Simulation summary

With rev-vdW-DF2, we obtain for Ta(110) with one Ta atom 2.2 Å below the surface replaced by Mg (remark: run without spin, though it may be magnetic) a perpendicular height of magnesium measured from the outermost atoms of the clean surface of -2.26 Å, a deviation of the magnesium atom from the regular lattice position of 0.02 Å, a d_min(Mg–Ta) of 2.87 Å, a Bader effective charge of Mg of 1.45 e and a maximum atomic displacement d_max in the host of 0.07 Å.
Calculations on Si-terminated TaSi₂(101̄2) with one Ta atom 1.2 Å below the surface replaced by Mg (Mg does not stay on-site when relaxed) with rev-vdW-DF2 yield a perpendicular height of magnesium measured from the outermost atoms of the clean surface of -0.45 Å, a deviation of the magnesium atom from the regular lattice position of 0.81 Å, a d_min(Mg–Si) of 2.77 Å, a d_min(Mg–Ta) of 3.23 Å, a Bader effective charge of Mg of 1.44 e and a maximum atomic displacement d_max in the host of 0.62 Å.
With rev-vdW-DF2, we obtain for Mg in place of one W atom 1.5 Å below the W(100) surface a perpendicular height of magnesium measured from the outermost atoms of the clean surface of -1.18 Å, a deviation of the magnesium atom from the regular lattice position of 0.30 Å, a d_min(Mg–W) of 2.94 Å, a Bader effective charge of Mg of 1.45 e and a maximum atomic displacement d_max in the host of 0.68 Å.
Calculations on a single Mg_Si defect 3.1 Å beneath the Si-terminated PtSi(011) surface (b < a < c setting) with rev-vdW-DF2 yield a perpendicular height of magnesium measured from the outermost atoms of the clean surface of -2.92 Å, a deviation of the magnesium atom from the regular lattice position of 0.17 Å, a d_min(Mg–Pt) of 2.50 Å, a d_min(Mg–Si) of 2.92 Å, a Bader effective charge of Mg of 1.52 e and a maximum atomic displacement d_max in the host of 0.30 Å.
Calculations on Si-terminated IrSi(011) with one Ir atom 0.6 Å below the surface replaced by Mg (lattice parameters b < a < c, Mg moves off the lattice site on relaxation) with rev-vdW-DF2 yield a perpendicular height of magnesium measured from the outermost atoms of the clean surface of 0.43 Å, a deviation of the magnesium atom from the regular lattice position of 1.10 Å, a d_min(Mg–Ir) of 2.66 Å, a d_min(Mg–Si) of 2.67 Å, a Bader effective charge of Mg of 1.44 e and a maximum atomic displacement d_max in the host of 0.32 Å.